ε-CoSi was studied in HSE12s, where its calculated band gap E<sub>g</sub> equals 0.00 eV. Within AM05, CdBe<sub>4</sub>S<sub>2</sub>Se<sub>3</sub> [Imm2] (remark: doubtful: it includes the strain energy of another functional's geometry) is found to have a ΔE<sub>f</sub> of -0.74 eV per atom. NiAg2In [I4/mmm] was studied in DFT-HSE06 (remark: doubtful), where its Fermi-surface average of v<sub>F</sub> equals 11.07 10⁵ m/s. InAlPSb [Cm] was studied in DFT-r2SCAN, where its mean interatomic distance between aluminum and its 4 nearest neighbouring atoms equals 2.565 Å. Within DFT-r2SCAN, cubic perovskite CsHgF<sub>3</sub> (-1.2% biaxial strain in the (111) plane) is found to have a strain energy per atom of 1.396 meV per atom and an average in-plane stress (σ<sub>xx</sub> + σ<sub>yy</sub>)/2 (tensile > 0) of -0.791 GPa. Within DFT-PBEsol, ordered In<sub>0.5</sub>Ga<sub>0.5</sub>Te [I4/mcm] (-0.5% uniaxial strain along [100]) is found to have a strain energy per atom of 0.085 meV per atom and a uniaxial stress (tension positive) of -0.193 GPa. CdZn2SeTe2 [P2] (-1.2% uniaxial strain along [010]) was studied in DFT (LDA), where its minimum optical phonon frequency ω<sub>min</sub> at the Γ point (imaginary modes negative) equals 18.88 cm-1. AuBe5-type HfNi<sub>5</sub> was studied in DFT (LDA), where its total magnetic moment per atom equals 0.00 Bohr magnetons per atom. Within DFT-HSE06, K<sub>2</sub>ZnSiTe<sub>4</sub> [I-42m] is found to have a highest phonon frequency at q = 0 for the cell used in the calculation of 365.1 cm-1. MgSrCu2 [P63/mmc] was studied in DFT-r2SCAN, where its resistivity ρ at 300 K equals 11.7 μΩ-cm. Th<sub>4</sub>N<sub>4</sub>BrF<sub>3</sub> [I4mm] was studied in DFT-PBEsol, where its average electron effective mass equals 0.88 m_e. Within DFT-PBEsol, CaCdAsH [P6<sub>3</sub>mc] (+1.5% uniaxial strain along [11-20], other dimensions held) (remark: doubtful) is found to have an ε<sub>∞</sub> (isotropic average) of 9.713 and a direction-averaged n(0) of 3.117. Within DFT-r2SCAN, ordered TlCl<sub>0.4</sub>Br<sub>0.6</sub> [C2/m] (remark: doubtful) is found to have a harmonic average of the effective mass of holes over crystal directions of 0.452 m_e. ScPt<sub>2</sub>Cd [I-4m2] was studied in MACE-MPA-0 (machine-learned potential), where its polycrystalline shear modulus in the Voigt-Reuss-Hill approximation equals 47.10 GPa, its isotropic Young's modulus in the Voigt–Reuss–Hill (VRH) scheme equals 127.2 GPa, its second-order elastic constant C<sub>11</sub> equals 185.1 GPa, its second-order elastic constant C<sub>12</sub> equals 137.9 GPa, its second-order elastic constant C<sub>13</sub> equals 109.0 GPa and its second-order elastic constant C<sub>33</sub> equals 192.8 GPa. Within DFT-HSE06, ZrPtGe [F-43m] (-4.5% biaxial strain in the (001) plane) is found to have a calculated minimum direct energy gap of 2.244 eV. Within DFT-HSE06, Ir<sub>4</sub>S<sub>3</sub>OCl<sub>4</sub> [P3m1] (remark: doubtful: it includes the strain energy of another functional's geometry) is found to have a ΔE<sub>f</sub> of -0.46 eV per atom.